Cu$_2$HgSnS$_2$TeSe (space group No. 8) was studied in PBEsol, where its ΔE$_f$ equals -0.24 eV/atom. Within HSE06+D3(BJ), beta-selenium(IV) oxide is found to have a ΔE$_f$ of -0.65 eV/atom. In the lab, SeO2 (P42/mbc) shows a formation enthalpy of -230 kJ/mol (298 K). Sr$_5$MgS$_6$ (space group No. 12) was studied in WC (remark: doubtful: it includes the strain energy of another functional's geometry), where its ΔE$_f$ equals -2.04 eV/atom. Sr$_2$Pb$_4$Sb$_3$As (space group No. 8) was studied in LAK (remark: doubtful: it includes the strain energy of another functional's geometry), where its ΔE$_f$ equals -0.55 eV/atom. Zr$_3$RuPd$_2$Al$_3$ (space group No. 189) was studied in HSE06 (remark: doubtful: it includes the strain energy of another functional's geometry), where its ΔE$_f$ equals -0.83 eV/atom. AgInGe$_2$O$_6$ (space group No. 146) was studied in r2SCAN, where its ΔE$_f$ equals -1.39 eV/atom. VTa$_2$W$_3$ (space group No. 123) was studied in optB88-vdW (remark: doubtful: it includes the strain energy of another functional's geometry), where its ΔE$_f$ equals -0.07 eV/atom. Cr$_3$Mo$_2$WB$_6$ (space group No. 5) was studied in rev-vdW-DF2 (remark: doubtful: it includes the strain energy of another functional's geometry), where its ΔE$_f$ equals -0.46 eV/atom.